Calculated properties

compound & case & method & remark & A$_{iso}$(33S) of the atom with the highest spin population, q = +1 [MHz] \\
\hline
an O vacancy with added S near the interface of amorphous HfO2 on amorphous In2O3 & 5.4 Å into the amorphous HfO2 from interface 1 & HSE06 & one site in one model; this method missed its lab check & 12.7 \\